First-principles data

rhombohedral Mg3B2Te6 in R-3c, No. 167 by diffusion Monte Carlo on cohesion (with LDA's fixed nodes, against r2SCAN) -> diffusion Monte Carlo correction to the cohesive energy 0.01 eV/atom
orthorhombic (ClOF3)(ClF3) in P212121, No. 19 by diffusion Monte Carlo on cohesion (with LDA's fixed nodes, against r2SCAN+rVV10) -> diffusion Monte Carlo correction to the cohesive energy -0.32 eV/atom
boron subarsenide (B6As) by diffusion Monte Carlo on cohesion (with LDA's fixed nodes, against r2SCAN+rVV10) -> diffusion Monte Carlo correction to the cohesive energy -0.25 eV/atom
Cs4(CN)I3 in R3m by diffusion Monte Carlo on cohesion (with LDA's fixed nodes, against r2SCAN) -> diffusion Monte Carlo correction to the cohesive energy 0.12 eV/atom
orthorhombic magnesium tetraboride in Pnma, No. 62 by diffusion Monte Carlo on cohesion (with LDA's fixed nodes, against r2SCAN) -> diffusion Monte Carlo correction to the cohesive energy -0.21 eV/atom
Sb2TeS2 in R3m by diffusion Monte Carlo on cohesion (with LDA's fixed nodes, against r2SCAN+rVV10) -> diffusion Monte Carlo correction to the cohesive energy -0.13 eV/atom
triclinic dibromine trioxide in P-1, No. 2 by diffusion Monte Carlo on cohesion (with LDA's fixed nodes, against r2SCAN+rVV10) -> diffusion Monte Carlo correction to the cohesive energy -0.30 eV/atom
SrSiAs2 in I-42d by diffusion Monte Carlo on cohesion (with LDA's fixed nodes, against r2SCAN) -> diffusion Monte Carlo correction to the cohesive energy -0.06 eV/atom
monoclinic Na2BaMgI6 in P21, No. 4 by diffusion Monte Carlo on cohesion (with LDA's fixed nodes, against r2SCAN) -> diffusion Monte Carlo correction to the cohesive energy 0.06 eV/atom
monoclinic boron carbide in Cm, No. 8 by diffusion Monte Carlo on cohesion (with LDA's fixed nodes, against r2SCAN) -> diffusion Monte Carlo correction to the cohesive energy -0.11 eV/atom
rhombohedral ordered MgSe0.75S0.25 in R3m, No. 160 by diffusion Monte Carlo on cohesion (with LDA's fixed nodes, against r2SCAN+rVV10) -> diffusion Monte Carlo correction to the cohesive energy -0.14 eV/atom